{"compound": "TaNi2", "space_group": "#227", "system": "no spin", "method": "r²SCAN", "density [g/cm³]": 13.09, "cohesive energy [eV/atom]": 5.97, "states at Fermi level [per eV per atom]": 1.516}
{"compound": "CaNH", "space_group": "#107", "method": "HSE06", "computed band gap [eV]": 3.48}
{"compound": "Bi3AsSe3", "space_group": "#11", "method": "r²SCAN", "formation energy [eV per atom]": -0.27}
{"compound": "YPd5Te", "space_group": "P4/mmm", "system": "(001) surface", "method": "r²SCAN", "adsorption energy of H by r2SCAN [eV]": -0.61, "adsorption energy of CO by r2SCAN [eV]": -1.31, "adsorption energy of H less that of CO by r2SCAN [eV]": 0.70}
{"compound": "TaV2O6", "space_group": "#1", "method": "HSE06", "remark": "the magnetic order is undecided", "net magnetic moment [μB per atom]": 0.33}
{"compound": "Li4As2O7", "space_group": "#2", "method": "HSE06", "net magnetic moment [μB per atom]": 0.00}
{"compound": "MgZnGe", "space_group": "#129", "method": "r2SCAN+rVV10", "computed band gap [eV]": 0.00}
{"compound": "1T-PtTe2", "system": "scheme: MBD-FI, parts: layers", "method": "HSE06+MBD-FI (on r2SCAN+rVV10's structures)", "exfoliation energy in HSE06+MBD-FI [meV/Å²]": 28.01}
{"compound": "Hf2O", "space_group": "#58", "method": "r²SCAN", "net magnetic moment [μB per atom]": 0.00}
{"compound": "LaTaON2", "space_group": "#69", "method": "HSE06", "net magnetic moment [μB per atom]": 0.00}
{"compound": "Ag3BiTe4", "space_group": "#2", "method": "HSE06", "computed least direct gap [eV]": 0.60, "computed band gap with spin-orbit coupling [eV]": 0.11}
{"compound": "(510) Ni7Ir3 surface", "space_group": "#12", "method": "r²SCAN", "surface energy [J/m²]": 2.10}